DFT results

We ran r²SCAN on HSE06 geometries on Co_In in bixbyite In₂O₃ (charge -1, spin 3/2, on the In site with 6 O at a mean 2.19 Å, about C2 symmetry, nucleus: In with 6 O at 2.11 to 2.25 Å, 3.83 Å from the atom with the most spin, mean of 2 alike) (remark: rough, as it's sensitive to the k-mesh; the isotropic part lacks core polarization) and found that its isotropic hyperfine coupling constant a_iso for ¹¹⁵In is 11.5 MHz and its anisotropic ¹¹⁵In hyperfine interaction constant b (A∥ = a + 2b) is 0.57 MHz.

We ran r²SCAN on HSE06 geometries on Fe_In in cubic InP [F4̄3m] (charge -1, spin 2, about D2d symmetry, nucleus: In with 4 P at 2.54 to 2.57 Å, 4.13 Å from the atom with the most spin, mean of 8 alike) (remark: the isotropic part lacks core polarization; in a test radical the isotropic part was over 25% off the all-electron value) and found that its isotropic hyperfine coupling constant a_iso for ¹¹⁵In is 7.31 MHz and its anisotropic ¹¹⁵In hyperfine interaction constant b (A∥ = a + 2b) is 0.74 MHz.